1. monoclinic HfO2 (space group P21/c), S on O's site next to interstitial H, on the O site with 3 Hf neighbours at a mean 2.08 Å, net spin 1 μB at charge 0 and 0 μB at charge -1: DD-r2SCAN (remark: one charge is never the lowest (negative U); the host also self-traps holes; such values missed their lab check) vertical emission energy for radiative hole capture at charge state -1 1.68 eV, vertical photoionization energy for hole emission from charge state 0 5.21 eV